Calculated properties

1. MgScGa$_2$ (No. 123): HSE atomic volume 18.1 Å³/atom
2. CdAg$_6$Al (No. 187): r²SCAN electrical resistivity at 300 K 6.4 μΩ·cm
3. PtTe (No. 166), +1.2% axial strain in the [1$\bar{1}$00] direction: rev-vdW-DF2 softest optical mode frequency at q = 0 (negative if unstable) 86.50 cm-1
4. BaSb$_2$Al$_2$O$_7$ (No. 155), -2.4% axial strain in the [11$\bar{2}$0] direction: GGA-PBEsol atomic volume 16.9 Å³/atom
5. MoN2 (P-6m2), at 8 GPa: GGA-PBEsol theoretical minimum direct band gap 1.377 eV
6. L12 Ni$_3$Sn, +0.8% axial strain in the [001] direction: PET-OMAD-S (machine-learned potential) E$_{strained}$ − E$_{unstrained}$ 0.413 meV atom⁻¹, σ (uniaxial, tension positive) 1.355 GPa
7. TaMo$_3$Se$_7$Te (No. 156), pressurized to 1.5 GPa: rVV10 atomic volume 21.6 Å³/atom
8. LaTlO3 (P63/mmc): AM05 softest optical mode frequency at q = 0 (negative if unstable) -69.56 cm-1
9. SrCaPd$_2$Zn (No. 44): PET-OMat-S (machine-learned potential) Voigt–Reuss–Hill shear modulus 21.75 GPa, E$_{Hill}$ 57.08 GPa, Voigt-Reuss-Hill Poisson ratio ν$_{VRH}$ 0.312, longitudinal sound velocity v$_l$ (polycrystalline) 3.715 km/s, polycrystalline shear wave velocity 1.940 km/s, Debye temperature Θ$_D$ from the average sound velocity 226.1 K
10. InBiSe$_2$ (No. 160): r²SCAN (remark: without LO-TO splitting) highest phonon wavenumber at q = 0 (without LO–TO splitting) 158 cm-1
11. BeHgMgSe$_3$ (No. 44): r2SCAN+rVV10 (remark: doubtful: it includes the strain energy of another functional's geometry) E$_{form}$ -0.80 eV atom⁻¹
12. WP$_2$ (No. 12), -1.5% axial strain in the [100] direction: LDA D(E) averaged from about 0.2 eV below to about 0.2 eV above E$_F$ 0.286 states/eV per atom
13. LiCo$_2$Si (No. 225): WC atomic volume 9.9 Å³/atom
14. Nb2Ru (Fmmm): OFR2 atomic volume 16.3 Å³/atom
15. Hf2ZrGa3 (Cmmm), +2.25% biaxial strain in the (001) plane: r2SCAN+SOC theoretical E$_g$ 0.00 eV
16. Pd6Ag3AuSn2 (Cm): r²SCAN D(E) averaged from about 0.4 eV below to about 0.4 eV above E$_F$ 0.292 states/eV per atom, maximum zone-centre phonon frequency ω$_{max}$ of the modelled cell 192.8 cm-1, E$_{mix}$ (ref. Pd$_3$Ag$_2$Sn and Pd$_3$Au$_2$Sn, both Cmmm) -4.195 meV atom⁻¹
17. GeS$_2$ (No. 122), biaxially strained by +1.2% in the (110) plane: MGGAC theoretical E$_g$ 3.64 eV [expt.: unstrained GeS2 (amorphous): optical gap = 3.15 eV]
18. EuLa$_2$Ga$_3$ (No. 123): r²SCAN atomic volume 26.6 Å³/atom
19. Sc$_3$GaSi$_2$ (No. 71): vdW-DF3-opt2 atomic volume 18.4 Å³/atom
20. Sc3AlN (Pm-3m): LAK theoretical E$_g$ 0.00 eV
21. CdGa$_3$ (No. 123): AM05 D(E) averaged from about 0.2 eV below to about 0.2 eV above E$_F$ 0.373 states/eV per atom, mean Fermi speed 13.28 10⁵ m/s
22. W$_2$O$_3$ (No. 167): MS2 D(E) averaged from about 0.4 eV below to about 0.4 eV above E$_F$ 0.110 states/eV per atom
23. ScZnAlO4 (R3m), +1.2% uniaxial strain along [0001]: GGA-PBEsol theoretical minimum direct band gap 3.128 eV
24. ordered Cd$_{0.75}$Zn$_{0.25}$S$_{0.75}$Se$_{0.25}$ (No. 160): r²SCAN length of lattice vector a 8.210 Å, unit-cell parameter c 10.12 Å, mass density 4.873 g/cm³, mean nearest-neighbor separation 2.441 Å
25. PtCo$_2$Si$_2$ (No. 127): GGA-PBEsol elastic tensor component C$_{33}$ 426.1 GPa, elastic tensor component C$_{44}$ 70.63 GPa, Voigt-Reuss-Hill Poisson ratio ν$_{VRH}$ 0.339, longitudinal sound velocity v$_l$ (polycrystalline) 5.858 km/s, polycrystalline shear wave velocity 2.891 km/s, Debye temperature Θ$_D$ from the average sound velocity 427.0 K
26. fluorite-type CoSi$_2$, strained +6.75% in shear between [110] and [001]: HSE03 (remark: without LO-TO splitting) highest phonon wavenumber at q = 0 (without LO–TO splitting) 364 cm-1
27. zinc-blende ZnS (No. 216), biaxially strained by +2% in the (110) plane: GW (G₀W₀@HSE06) theoretical E$_g$ 3.64 eV [expt.: unstrained ZnS (zincblende, F-43m): band gap = 3.68 eV (300 K)]
28. CsAg$_2$F$_3$ (No. 71): GGA-PBEsol atomic volume 18.6 Å³/atom
29. W$_3$Ta (No. 166): PET-OMat-S (machine-learned potential) maximum zone-centre phonon frequency ω$_{max}$ of the modelled cell 194.6 cm-1
30. TaMo (No. 227): PET-OMAD-S (machine-learned potential) (remark: without LO-TO splitting) highest phonon wavenumber at q = 0 (without LO–TO splitting) 236 cm-1
31. Cu$_6$SnWSe$_4$S$_4$ (No. 44), biaxially strained by +2.4% in the (010) plane: DD-RSH-CAM theoretical E$_g$ 1.76 eV
32. SrPtSb-type BaPtAs: HSE12 atomic volume 25.9 Å³/atom